Calculated properties

## TaTiFe$_4$ (F-43m)
PBEsol results
total magnetic moment per atom: 0.71 μ_B/atom

## Cu$_2$FeSiS$_4$ (I-42m)
rMS-RPBEl results
remark: not the ground state
total magnetic moment per atom: 0.50 μ_B/atom